DFT results

With r2SCAN, we obtain for Zr$_{2}$AlB$_{6}$ (#191) a shear elastic modulus of 153 GPa and a Young's modulus E of 372 GPa.
Calculations on the (104) surface plane of Mn$_{4}$Fe$_{3}$Al (#99) with r2SCAN yield an E$_{surf}$ of 1.88 J m-2.
With r2SCAN+rVV10, we obtain for the (10$\bar{1}$2) surface plane of CaAs (#189) an E$_{surf}$ of 0.94 J m-2.
With r2SCAN+rVV10, we obtain for the (001) surface plane of YZrGe (#129) an E$_{surf}$ of 0.98 J m-2.
With the study of a defect (r2SCAN+rVV10, against HSE06's band edges), we obtain for the F interstitial in Hg$_{4}$BeSe$_{5}$ (#82) an E$_{f}$(defect) at E$_{F}$ = (E$_{V}$ + E$_{C}$)/2 for the most favorable chemical potentials of 1.96 eV and an energy to form the interstitial from its elemental reservoir at a mid-gap Fermi level of -2.39 eV.
Calculations on LiIrGa (#194) with r2SCAN yield a net spin moment of 0.00 μB/atom.
Calculations on Ho$_{6}$TlGa$_{2}$ (#71) with r2SCAN yield a density ρ of 9.19 g/cm³, a formation energy ΔE$_{cp}$ relative to the most competing phases of 10 meV/atom and a DOS(E$_{F}$) of 0.53 per eV per atom.
With HSE06, we obtain for CaSn4Te5 (I4/mmm) a calculated minimum direct energy gap of 0.59 eV and a calculated band gap with SOC of 0.38 eV.
With r2SCAN, we obtain for Sc$_{3}$AlO (#221) a volume of 16.7 Å3/atom.
Calculations on Fe$_{3}$Rh$_{2}$Ga$_{3}$ (#160) with r2SCAN (remark: the magnetic order is undecided) yield a net spin moment of 0.00 μB/atom.
With r2SCAN, we obtain for Gd$_{3}$ScO$_{6}$ (#36) an incompressibility of 141 GPa.
With PBE0, we obtain for Ba$_{8}$Sr$_{23}$CdO$_{32}$ (#123) (no spin) a density ρ of 5.36 g/cm³.
Calculations on Cu$_{2}$GeTe$_{3}$ (copper germanium telluride) (#44) with r2SCAN+rVV10 yield a density ρ of 6.11 g/cm³, a formation energy ΔE$_{cp}$ relative to the most competing phases of 15 meV/atom, a cohesion energy of 3.40 eV/atom and a DOS(E$_{F}$) of 0.15 per eV per atom. In the lab, Cu2GeTe3 (tetragonal) shows a density of 6.13 g/cm³ (X-ray density from measured cell).
With r2SCAN, we obtain for interstitial O in TiAl2 (I41/amd) a single-atom oxygen binding energy in the host of 2.59 eV, an effective volume of one added oxygen atom of 6.8 Å^3 and a change in total cell magnetisation on addition of one oxygen atom of 0.00 μ_B.
Calculations on BaAu$_{5}$ (#191) with RPBE yield an E$_{ads}$(H) from RPBE of -0.039 eV, a ΔE_CO* (RPBE) of -0.36 eV and a RPBE adsorption energy of H relative to that of CO of 0.32 eV.
With optB86b-vdW, we obtain for (NO$_{2}$)$_{7}$Sb$_{8}$(PO$_{2}$)F$_{48}$ (#71) a density ρ of 3.41 g/cm³ and a formation energy ΔE$_{cp}$ relative to the most competing phases of 49 meV/atom.